NiAuSn6Bi2 (space group C2) by r2SCAN -> E_f 0.04 eV per atom
CoPdSi2 (space group P21), (100) surface, 9.2 Å film by PBE -> density of states N(E) averaged over approximately E_F ± 0.2 eV 0.438 states/eV per atom
B1 InAs by WC -> density of states N(E) averaged over approximately E_F ± 0.2 eV 0.612 states/eV per atom, avg. Fermi velocity v_F 7.929 10⁵ m/s
Sr2HfZrS4O2 (space group C2/m) by BLYP -> electron effective mass m* 0.32 m_0
GeZrO4 (space group Cmmm), (100) slab, film thickness 9.8 Å by PBE -> calculated E_g (direct) 0.517 eV
LiZnPTeSe3 (space group P1) by r2SCAN -> electron effective mass m* 0.83 m_0
AlBN2 (space group P3m1), (11-20) slab, film thickness 7.1 Å by PBEsol+D3(BJ) -> CBM depth below vacuum 2.47 eV
In4Se3S, substitutional cadmium on the indium site (Cd(In)) (site 4 of 4) in a sheet, doped with 12.5% cadmium by r2SCAN (remark: doubtful) -> CBM depth below vacuum 6.06 eV
InBP2 (space group R3m) by PBEsol -> density of states N(E) averaged over approximately E_F ± 0.4 eV 0.116 states/eV per atom
Ga5AlN3P3 (space group P3m1) by r2SCAN -> calculated gap between the highest occupied and lowest unoccupied levels 0.000 eV
rutile RuO2, substitutional fluorine on the oxygen site (F(O)), doped with 25% fluorine by PBEsol -> cell length a 4.578 Å, c-axis length 3.084 Å, ⟨d⟩ from the doped site to its 3 NNs 2.125 Å, lattice volume change on a per-atom basis 4.547 %
Nb2MoN3 (space group Cmcm), (100) slab, film thickness 4.4 Å by LDA -> average nearest-neighbor distance 2.016 Å, vertical distance between the film's topmost and bottommost nuclei 2.786 Å, minimum atomic pair distance r_min 1.996 Å